Calculated properties

VASP (PBE, initial state) run on F–Si(O)–S–Si–H dimer under a strain of +1% finished: ΔEB(Si 2p) of the right atom = 0.13 eV
r2SCAN ΔSCF with a full core hole run on H–Si–Si–SH dimer with S inserted into the dimer bond (+1% applied strain) finished: ΔEB(Si 2p) of the right atom = 1.18 eV
VASP (PBE, initial state) run on H–Si–NH–Si–Cl dimer under +1% strain finished: ΔEB(Si 2p) of the right atom = 0.91 eV
VASP (PBE, initial state) run on H–Si(O)–O–Si–SH dimer finished: ΔEB(Si 2p) of the right atom = 0.84 eV
r2SCAN ΔSCF with a full core hole run on surface with HS–Si(O)–Si–F dimers under +0.5% strain finished: ΔEB(Si 2p) of the right atom = 1.04 eV
Quantum ESPRESSO (PBE, equivalent core) run on H2P–Si(O)(O)–CH2–Si–F dimer under −1% strain finished: ΔEB(Si 2p) of the right atom = 1.51 eV